First-principles data

TaPt (space group P4/mmm, #123) by SevenNet-l3i5 (machine-learned potential) → mean atomic volume 16.6 A^3/atom
Mo2PtAu (space group Cmmm, #65) by PBEsol → mean atomic volume 15.4 A^3/atom
CaSn2 (space group P-3m1, #164), +3% uniaxial deformation along [11-20] by LAK → mean atomic volume 32.3 A^3/atom
Cs2AuAlH6 (space group Cm, #8) by r²SCAN → mean atomic volume 20.9 A^3/atom
K2Li2ZrTe4 (space group C222) by rev-vdW-DF2 → mean atomic volume 34.1 A^3/atom
LaFeSi3 (space group I4mm) by LAK → mean atomic volume 17.2 A^3/atom
Ba2TiPdO6 (space group Fm-3m) by LDA → mean atomic volume 12.2 A^3/atom
VSeBr (space group P21/m, #11) by HSE06+D3 → mean atomic volume 23.5 A^3/atom